{"compound": "ordered Ga0.2Al0.8P0.8As0.2", "space_group": "R3m, No. 160", "system": "strained +3.6% in shear between [0001] and [11-20]", "method": "r2SCAN meta-GGA", "electron effective mass [mₑ]": 0.34}
{"compound": "TiRu3", "space_group": "Pm-3m, No. 221", "method": "r2SCAN+SOC", "E_form [eV atom⁻¹]": -0.21}
{"compound": "CaOF", "space_group": "C2/m, No. 12", "method": "B3LYP", "calculated bandgap energy [eV]": 6.11}
{"compound": "Rb4Al5In", "space_group": "Imm2", "method": "DFT (PBEsol)", "average DOS within approximately ±0.2 eV of the Fermi level [states/eV per atom]": 0.098}
{"compound": "C20H14MnO10", "space_group": "P-1, No. 2", "method": "r2SCAN+rVV10", "remark": "doubtful", "hole eff. mass (directional harmonic avg.) [mₑ]": 8.153}
{"compound": "TiSnPtTe6", "space_group": "Cm", "system": "-2.4% biaxial strain in the (010) plane", "method": "DFT-LDA", "calculated bandgap energy [eV]": 0.00}
{"compound": "Bi4O3Te3", "space_group": "R3m, No. 160", "method": "MACE-MPA-0+D3(BJ) (machine-learned potential)", "lowest optical-branch frequency at the BZ center (negative for an imaginary mode) [1/cm]": -118.2}
{"compound": "ordered Cs0.5Rb0.5Cu2Cl2I", "space_group": "Pm, No. 6", "method": "DSH", "calculated Eg^dir [eV]": 5.221}
{"compound": "Au3NO3Se", "space_group": "R3c, No. 161", "method": "DFT (PBEsol)", "elastic stiffness constant C13 [GPa]": 42.45, "elastic stiffness constant C33 [GPa]": 76.15, "elastic stiffness constant C44 [GPa]": 14.51, "ν (Hill average)": 0.406, "longitudinal wave velocity of the polycrystalline aggregate [km s⁻¹]": 2.705, "S-wave velocity of the polycrystalline material [km s⁻¹]": 1.075}
{"compound": "ordered Sn0.25Ge0.25Si0.5N", "space_group": "I-4, No. 82", "method": "DFT-LDA", "average DOS within approximately ±0.2 eV of the Fermi level [states/eV per atom]": 0.150}
{"compound": "TaPt2Al2Ge", "space_group": "I4/mmm, No. 139", "method": "PET-OMat-S (machine-learned potential)", "E_form [eV atom⁻¹]": -0.52}
{"compound": "Li2SiTeO6", "space_group": "R3", "method": "DFT (PBEsol)", "incompressibility [GPa]": 92}
{"compound": "K2UO4", "space_group": "I4/mmm, No. 139", "system": "+2% equibiaxial strain in (100)", "observed": "unstrained K2UO4 (K2NiF4 type, I4/mmm): a = 4.332, c = 13.138 Å", "method": "r2SCAN meta-GGA", "c lattice constant [Å]": 13.46, "density [g/cm³]": 4.911, "average distance from each atom to its closest neighbor [Å]": 2.247, "shortest bond length from O to its first coordination sphere [Å]": 1.929, "distance from O to its farthest first-shell neighbor [Å]": 2.214, "relative change in the (100) interplanar spacing [%]": -0.604}
{"compound": "Rb2CuPo2", "space_group": "Ibam, No. 72", "system": "(001) biaxial strain, ε∥ = +1.5%, ε⊥ = 0", "method": "r2SCAN meta-GGA", "average distance from each atom to its closest neighbor [Å]": 3.103, "shortest bond length from Po to its first coordination sphere [Å]": 2.720, "distance from Po to its farthest first-shell neighbor [Å]": 2.720}
{"compound": "CoPdSn2", "space_group": "P-3m1", "method": "r2SCAN meta-GGA", "E_form [eV atom⁻¹]": -0.18}
{"compound": "Fe3Co4Sn2", "space_group": "P-3m1, No. 164", "system": "at the lattice parameters of Fe3Co4Ge2", "method": "HISS", "calculated bandgap energy [eV]": 0.00}